{"formula": "P-for-Ni substitution at the Σ5 (310)[001] symmetric tilt grain boundary in NiAl of CsCl type", "case": "area per solute atom of 0.78 nm²", "xc": "r2SCAN meta-GGA", "remark": "not checked against measurements; the solute relaxes over 1 Å off that site", "solute segregation energy to the energetically preferred site from a substitutional site in bulk NiAl (negative if bound) [eV]": -2.16}
{"formula": "Si substituting for Ni at the coincidence interface of NiAl(110) with Si-terminated 3C-SiC(111)", "case": "one impurity atom per 1.16 nm², near-coincidence match of 10:14 surface cells, in-plane rotation 10.9°, misfit accommodated by straining SiC 1.4% and -0.6%", "xc": "r2SCAN meta-GGA", "remark": "not checked against measurements; an idealized interface, with no sites tried inside the SiC", "solute segregation energy to the energetically preferred site from a substitutional site in bulk NiAl (negative if bound) [eV]": -0.97}
{"formula": "substitutional S on the Ni site at the NiAl(110)/Ru(0001) coincidence interface", "case": "A = 0.93 nm² per solute, coincidence lattice of 8:15 surface meshes, azimuthal rotation 30°, Ru strained by -0.2% and -2.2%", "xc": "r2SCAN meta-GGA", "remark": "not checked against measurements; an idealized interface, with no sites tried inside the Ru; the solute relaxes over 1 Å off that site", "solute segregation energy to the energetically preferred site from a substitutional site in bulk NiAl (negative if bound) [eV]": -1.94}
{"formula": "Ti substituting for Ni at the coincidence interface of NiAl(110) with O-terminated α-quartz SiO2(0001)", "case": "one solute atom per 1.74 nm², matched at 15:8 surface cells, rotated by 30°, SiO2 strained by 2.9% and 0.8%", "xc": "DFT (PBEsol)", "remark": "not checked against measurements; an idealized interface, with no sites tried inside the SiO2; the partner has distorted", "solute segregation energy to the energetically preferred site from a substitutional site in bulk NiAl (negative if bound) [eV]": -2.84}